Calculated properties

Formula  Space group  Case  Method  Remark  ¹⁷O A_iso [MHz]  Uniaxial hyperfine constant b of the oxygen-17 nucleus (A∥ = a + 2b) [MHz]  ¹⁷O quadrupolar coupling constant CQ [MHz]  ∫(ρ↑ − ρ↓) dV over the atom's Voronoi cell [electrons]
α-quartz SiO2  P3221  Al on Si's site next to a vacancy of O, charge 0, spin 1/2, about C1 symmetry, nucleus: O with 1 Si at 1.60 Å and 1 Al at 1.69 Å, 3.93 Å from the atom with the most spin  PBEsol on HSE06 geometries  this charge is never the stable one  -14.9  -2.38  -3.78  0.019
monoclinic hafnium oxide  -  W_Hf center, charge -1, spin 3/2, about C1 symmetry, nucleus: O with 3 Hf at 2.07 to 2.13 Å and 1 W at 2.72 Å, 2.72 Å from the atom with the most spin  PBEsol on HSE06 geometries  -  -13.9  -1.76  1.33  0.065